compound	space group	system	functional	remark	result	expt.
monoclinic N3 Nb1 Ti1 Zr1	C2/c	-	PBEsol	-	lowest zone-center optical phonon frequency (negative if imaginary) -74.53 cm⁻¹	-
trigonal Cd2 Hg3 S6 Zn1	P3m1	-	TASK	-	computed largest Eg near the Fermi energy 1.214 eV; computed ε(lowest unoccupied) − ε(highest occupied) 1.214 eV	-
Co1 Ir2 Zn1	-	(110) film, film thickness ~8 Å	N12	-	net magnetic moment μ 0.40 μB per atom	-
Co6AlGe	P4/mmm	neutral Co-on-Ge antisite, 32-atom cell, from the pure elements	PBEsol	-	formation energy E_f 0.93 eV	-
cubic Au1 Bi1 Pd1 Pt1	F-43m	point defect Pb(Bi), substituted fraction x = 1/8	r2SCAN	doubtful	density of states within about 0.4 eV of the Fermi energy 0.361 states/eV per atom	-
tetragonal Ge3 La2 Rh4 Si1	P-4m2	neutral point defect v(Ge) (5-fold site), supercell size: 30 atoms	PBEsol	-	density of states within about 0.4 eV of the Fermi energy 0.583 states/eV per atom	-
orthorhombic Ga1 In1 Sb2 (010) surface	Pmn21	18.0 Å thick	HSEsol	-	computed minimum direct energy gap 0.780 eV	bulk Ga0.5In0.5Sb (alloy, F-43m): band gap 0.43 eV
Cd4SSe3	C2/m	(010) surface, 7.9 Å film	LDA	-	CBM depth below vacuum 5.23 eV	-